Calculated properties

* HO2⁻-induced Zr–O scission in Zr(OH)3-OZr(OH)3 (a cluster mimicking ZrO2) in aqueous medium via a pathway that preserves the reagent's O–O bond, extra explicit waters: 3, etchant: 1 M, path: new group binds to the metal first: LC-ωPBE-D3(BJ)/SMD//B3LYP-D4 (remark: this method missed its lab check; includes the metal's uptake of water; the metal may hold too few waters; forms with a further bridge, which can be much lower, were left out) Gibbs free energy of the reactant complex relative to the separated reactants at 25 °C -65.1 kJ/mol, free energy of intermediate 1 (bond not yet cleaved, new ligand other than water bound to the metal) at 25 °C with respect to the separated reactants -77.6 kJ/mol, G(TS2) − G(separated reactants) for H transfer at 25 °C -76.2 kJ/mol, relative Gibbs energy ΔG of INT2 (bond uncleaved, incoming non-water group bound to the metal, 25 °C, separated reactants as zero) -89.4 kJ/mol, ΔG‡ of TS3 for Zr–O formation with H transfer at 25 °C, measured from the separated reactants -70.4 kJ/mol, free-energy change from the separated reactants to the third intermediate at 25 °C (scissile bond intact, incoming non-water group coordinated to the metal) -101.8 kJ/mol
* aqueous oxidation of the Si-Si bond of Si(OH)3-SiH3 (a cluster model of silicon) by H2O2 with H3O⁺, 3 additional explicit water molecules, 1 M preassociated etchant, stepwise oxidation: r2SCAN-D4/SMD//B3LYP-D4 (remark: this method missed its lab check) Gibbs free energy of the reactant complex relative to the separated reactants at 25 °C 9.2 kJ/mol, relative Gibbs free energy of TS1 (Si-O bond forming and 2 H transfers, 25 °C, separated reactants set to zero) 60.9 kJ/mol, free energy ΔG of the reaction intermediate referenced to infinitely separated reactants (adduct, 25 °C) 50.8 kJ/mol, relative Gibbs energy of TS2 at 25 °C (forming Si–O, breaking Si–Si and O–O, 2 H transfers, separated reactants = 0) 48.0 kJ/mol, ΔG of the product complex vs. separated reactants (25 °C) -538.5 kJ/mol
* the aqueous cleavage of the Si-O bond of Si(CH3)2(OH)-OSiH3 (a cluster model of a low-k organosilicate) by HF, 3 further explicit waters, etchant at 1 mol/L, associative path: PBE0-D3(BJ)/SMD//B3LYP-D4 (remark: this method missed its lab check) Gibbs free energy of the reactant complex relative to the separated reactants at 25 °C 19.8 kJ/mol, relative Gibbs free energy of TS1 (Si-F bond forming and 3 H transfers, 25 °C, separated reactants set to zero) 84.2 kJ/mol, ΔG of the first intermediate (adduct) vs. separated reactants at 25 °C 77.7 kJ/mol, Gibbs free energy of the second intermediate (adduct) relative to the separated reactants at 25 °C 78.0 kJ/mol, ΔG of the product complex vs. separated reactants (25 °C) 10.3 kJ/mol
* OH⁻-induced In–O cleavage of the anionic indium silicate cluster model [In(OH)3-OSi(OH)3]⁻ in water, explicit solvation by 3 extra waters, 1 molar etchant, hydrolytic mechanism: PBE0-D3(BJ)/SMD//B3LYP-D4 (remark: this method missed its lab check; continuum solvation is poor at so high a charge; includes the metal's uptake of water; the metal may hold too few waters; forms with a further bridge, which can be much lower, were left out) Gibbs free energy of the reactant complex relative to the separated reactants at 25 °C -7.7 kJ/mol, activation free energy ΔG‡ for breaking the In-O bond at 25 °C (referenced to infinitely separated reactants) 24.8 kJ/mol, ΔG of the product complex vs. separated reactants (25 °C) 7.7 kJ/mol